First-principles data

rh-In2O3, (0001)-oriented surface, 9.8 Å thick layer / GGA-PBE / average nearest-neighbor distance: 2.105 Å / vertical distance between the film's topmost and bottommost nuclei: 7.579 Å / min. internuclear distance: 2.012 Å
Co4NiCu (space group Cm) / GGA-PBE / density: 8.970 g/cm³ / average nearest-neighbor distance: 2.448 Å / lattice parameter a: 9.180 Å / b-axis length: 2.511 Å / unit-cell edge length c: 5.955 Å / ∠(a, c) of the conventional cell: 105.1 °
Ga5AlSb6 (space group P2, No. 3), neutral Ga-site vacancy (V_Ga) (site 3 of 3), supercell size: 24 atoms, reference: pure elements / GGA-PBEsol (remark: doubtful: it includes the strain energy of another functional's geometry) / energy of formation: 2.13 eV
beta-tin-type InSb (space group I-4m2, No. 119), (100)-oriented surface, 5.8 Å thick layer / GGA-PBEsol / WF: 4.41 eV [experiment: InSb (F-43m): work function 4.77 eV (300 K, photoelectric emission)]
Na2Ag2TeSe (space group P4mm) / PET-MAD-S 1.6 (machine-learned potential) / atomic volume: 23.8 Å^3/atom
GeSi4C4Sn (space group P3m1, No. 156), neutral C-site vacancy (V_C) (site 1 of 4), 30-atom supercell / GGA-PBEsol / density of states N(E) averaged over approximately E_F ± 0.4 eV: 0.125 states/eV per atom
Al3GaPAs2Sb (space group Cm, No. 8) / MACE-MPA-0 (machine-learned potential) / formation energy from the elements: -0.38 eV per atom
Sr2TiSnO6 (space group P4/mmm, No. 123) / r²SCAN / atomic volume: 12.7 Å^3/atom
ordered WS1.5Se0.5 (space group C2/m, No. 12), Bi substitutional on W (Bi_W) (next to 4 S and 2 Se), 1-in-8 replacement / LDA (remark: doubtful: it includes the strain energy of another functional's geometry) / energy of substitution: 6.24 eV
GaAl5N3P3 (space group Cm, No. 8), Ge substitutional on Al (Ge_Al) (site 1 of 5), 1-in-15 replacement / PET-OMAD-S (machine-learned potential) / energy of substitution: 2.48 eV
W2GeSiO8 (space group Cmmm, No. 65) / GGA-PBEsol / density of states N(E) averaged over approximately E_F ± 0.4 eV: 0.129 states/eV per atom
ordered Ga0.5Al0.5N (space group P4/mmm, No. 123), neutral N-site vacancy (V_N) (next to 2 Al and 4 Ga), 32-atom simulation cell, +0.8% equibiaxial strain parallel to (001) / LDA / calculated occupied-unoccupied gap: 0.000 eV
C (space group I41/amd, No. 141), neutral interstitial O (O_i), referenced to the elemental phases, 32 atoms per supercell, biaxial ε_∥ = -1% in (001) / MACE-MPA-0 (machine-learned potential) / energy of formation: 9.43 eV
Li3Al2GaO6 (space group C2/m) / LDA (VWN) / electron effective mass m*: 0.52 m_e
ZrPtS4 (space group P3m1, No. 156), Bi substitutional on Zr (Bi_Zr), 1-in-4 replacement / rev-vdW-DF2 / calculated largest E_g near the Fermi energy: 0.668 eV / calculated occupied-unoccupied gap: 0.000 eV
WTi3Si4 (space group Pmm2, No. 25) / LDA / density of states N(E) averaged over approximately E_F ± 0.4 eV: 0.595 states/eV per atom
CoSbS (space group P213, No. 198), neutral antisite S on the Co sublattice (S_Co), supercell size: 24 atoms, reference: pure elements / GGA-PBE / energy of formation: 2.19 eV
ordered AgBr0.5Cl0.5 (space group P4/mmm, No. 123) / LDA / atomic volume: 21.0 Å^3/atom
ordered Na0.75Li0.25Cl (space group P-43m, No. 215) / GW (G₀W₀@PBE) / calculated bandgap: 8.00 eV
ordered Al0.5In0.5N (space group R-3m, No. 166) / GGA-PBE / atomic volume: 10.8 Å^3/atom
CuAgBr2 (space group R3m), (11-20) surface, 6.1 Å film / GGA-PBEsol / surface energy per unit area: 0.02 J m⁻²
Hf5Nb3N8 (space group P2/m, No. 10) / GGA-PBE / lattice parameter a: 6.427 Å / b-axis length: 4.484 Å / unit-cell edge length c: 7.077 Å
TaSiC2 (space group P63mc, No. 186), Sb substitutional on Ta (Sb_Ta), doped with 12.5% antimony / r²SCAN / density of states N(E) averaged over approximately E_F ± 0.4 eV: 0.325 states/eV per atom
MgO, (110) film, about 10 Å thick, with Zn for the outermost Mg / HSE06@PBE / electron affinity: 4.25 eV